Simulation summary

When A15 V3Au is calculated with PET-OMAD-S (machine-learned potential), the longitudinal sound velocity vl (polycrystalline) is 5.250 km s⁻¹, the aggregate shear-wave velocity VS is 2.585 km s⁻¹ and the Debye temperature from elastic wave velocities is 359.6 K. We ran PET-OMat-S (machine-learned potential) on IrSi2 (Cmce) and found that its shear modulus (VRH average) is 53.52 GPa, its VRH Young's modulus is 146.1 GPa, its polycrystalline Poisson's ratio ν (Hill average) is 0.365, its longitudinal sound velocity vl (polycrystalline) is 5.247 km s⁻¹, its aggregate shear-wave velocity VS is 2.420 km s⁻¹ and its Debye temperature from elastic wave velocities is 328.8 K.